Calculated properties

[rev-vdW-DF2] Hf3ZrSe6Te2 in P2/m, No. 10, neutral native Se interstitial (Se_i), pure-element reservoirs, 24-atom supercell (remark: doubtful: it includes the strain energy of another functional's geometry): energy of formation = 1.78 eV
[MACE-MPA-0 (machine-learned potential)] IrBiSb in P-1, No. 2, neutral Sb-on-Bi antisite (SbBi), pure-element reservoirs, 36-atom supercell: energy of formation = -0.37 eV
[r2SCAN+SOC] Ta2WAlC2 in P3m1, No. 156, neutral W vacancy (VW) (6-fold site), pure-element reservoirs, 48-atom supercell (remark: doubtful: it includes the strain energy of another functional's geometry): energy of formation = -0.52 eV
[r2SCAN+SOC] PdAg2GaF6 in P-1, No. 2, neutral Pd-on-Ag antisite (PdAg), pure-element reservoirs, 30-atom supercell (remark: doubtful: it includes the strain energy of another functional's geometry): energy of formation = 1.20 eV
[WC] Cd2SSe in P-1, neutral Se vacancy (site 2 of 2), 36-atom cell, from the pure elements (remark: doubtful: it includes the strain energy of another functional's geometry): energy of formation = 1.76 eV
[LDA] Ga3Al3As5Sb in Pm, No. 6, neutral Al vacancy (VAl) (site 2 of 3), pure-element reservoirs, 24-atom supercell (remark: doubtful: it includes the strain energy of another functional's geometry): energy of formation = 2.69 eV
[r²SCAN] MgRuCo2C in P4/mmm, neutral Mg vacancy, 30-atom cell, from the pure elements (remark: doubtful: it includes the strain energy of another functional's geometry): energy of formation = 2.77 eV
[PBEsol] Hf2ZrTiO8 in P-42m, neutral O vacancy (3-fold site), 24-atom cell, from the pure elements: energy of formation = 5.93 eV
[r²SCAN] Y6SiTe3S2 in C2/m, No. 12, neutral S vacancy (VS), pure-element reservoirs, 36-atom supercell: energy of formation = 5.17 eV
[r2SCAN+D3(BJ)-ATM] Rb2OsF6 in Fm-3m, No. 225, neutral F vacancy (VF), pure-element reservoirs, 36-atom supercell (remark: doubtful: it includes the strain energy of another functional's geometry): energy of formation = 4.21 eV
[r²SCAN] MgGa2Al2 in I4/mmm, No. 139, neutral Al-on-Mg antisite (AlMg), pure-element reservoirs, 45-atom supercell: energy of formation = 1.14 eV
[LDA] Sr5Al5Sn in P-6m2, No. 187, neutral Sr vacancy (VSr) (16-fold site), pure-element reservoirs, 44-atom supercell (remark: doubtful: it includes the strain energy of another functional's geometry): energy of formation = 1.90 eV
[r²SCAN] Pd3Au7 in C2/m, No. 12, neutral Pd vacancy (VPd) (next to 10 Au and 2 Pd), 30-atom supercell, Au-rich conditions: energy of formation = 0.59 eV
[LDA] TaW3S7Te in P3m1, No. 156, neutral native S interstitial (S_i), pure-element reservoirs, 36-atom supercell (remark: doubtful: it includes the strain energy of another functional's geometry): energy of formation = -0.62 eV
[SevenNet-0 (machine-learned potential)] CuFeCo4Se8 in I-4m2, No. 119, neutral Se vacancy (VSe) (next to 3 Co and 1 Cu), pure-element reservoirs, 28-atom supercell (remark: not the ground state): energy of formation = 1.62 eV
[HSE06] Cs2LiMnH6 in P-3, No. 147, neutral native H interstitial (H_i), pure-element reservoirs, 30-atom supercell (remark: doubtful: it includes the strain energy of another functional's geometry): energy of formation = 0.67 eV
[SevenNet-0 (machine-learned potential)] Mn2Ga2S5 in P-3m1, No. 164, neutral interstitial H atom (H_i), pure-element reservoirs, 36-atom supercell (remark: not the ground state; doubtful: it includes the strain energy of another functional's geometry): energy of formation = 1.17 eV
[r²SCAN] Sc5Se4 in I4/m, No. 87, neutral Se vacancy (VSe), 27-atom supercell, Sc-rich conditions: energy of formation = 1.35 eV
[HSE06] Pd5Cu4 in I4/mmm, No. 139, neutral interstitial O atom (O_i), 27-atom supercell, Cu-rich conditions (remark: doubtful: it includes the strain energy of another functional's geometry): energy of formation = 0.84 eV
[PET-OMAD-S (machine-learned potential)] Ru2GaP in P4/mmm, neutral Ru vacancy, 32-atom cell, from the pure elements: energy of formation = 1.29 eV
[TM] HfZrCGe in P-6m2, neutral Zr vacancy, 32-atom cell, from the pure elements (remark: doubtful: it includes the strain energy of another functional's geometry): energy of formation = 5.14 eV
[OFR2] Ca4Pd2Au in R-3m, No. 166, neutral Pd vacancy (VPd), pure-element reservoirs, 28-atom supercell (remark: doubtful: it includes the strain energy of another functional's geometry): energy of formation = 1.47 eV
[PBEsol] RbSbTe2 in R-3m, neutral F interstitial, 28-atom cell, from the pure elements: energy of formation = -2.54 eV
[r2SCAN+D3(BJ)] Cd3Zn5Se8 in Pmm2, neutral Cd-on-Zn antisite (site 1 of 5), 32-atom cell, from the pure elements (remark: doubtful: it includes the strain energy of another functional's geometry): energy of formation = 0.16 eV
[OFR2] SbAuF6 in P-1, No. 2, neutral Au vacancy (VAu), pure-element reservoirs, 32-atom supercell (remark: doubtful: it includes the strain energy of another functional's geometry): energy of formation = -0.55 eV
[BEEF-vdW] Pd3CuO6 in R3, No. 146, neutral Cu vacancy (VCu), pure-element reservoirs, 40-atom supercell (remark: doubtful: it includes the strain energy of another functional's geometry): energy of formation = 1.12 eV
[HSE06] CrFe4Rh in F-43m, No. 216, neutral Rh vacancy (VRh), pure-element reservoirs, 24-atom supercell (remark: doubtful: it includes the strain energy of another functional's geometry): energy of formation = 4.34 eV
[LDA] In4Ga2AlP7 in R3m, No. 160, neutral In vacancy (VIn) (site 4 of 4), pure-element reservoirs, 42-atom supercell (remark: doubtful: it includes the strain energy of another functional's geometry): energy of formation = 4.29 eV
[r2SCAN+SOC] La8Ge5As in I-4, No. 82, neutral As-on-Ge antisite (AsGe) (site 1 of 2), pure-element reservoirs, 28-atom supercell (remark: doubtful: it includes the strain energy of another functional's geometry): energy of formation = -1.31 eV
[r²SCAN] Mo3InS3 in P63/m, neutral S vacancy, 28-atom cell, from the pure elements: energy of formation = 3.41 eV
[rev-vdW-DF2] Pt4SSe5Te2 in P1, No. 1, neutral Se-on-Pt antisite (SePt) (site 4 of 4), pure-element reservoirs, 24-atom supercell (remark: doubtful: it includes the strain energy of another functional's geometry): energy of formation = 1.55 eV
[r2SCAN+rVV10] Co3Cu3S8 in R-3m, No. 166, neutral S vacancy (VS) (next to 2 Co and 2 Cu), pure-element reservoirs, 28-atom supercell: energy of formation = 1.67 eV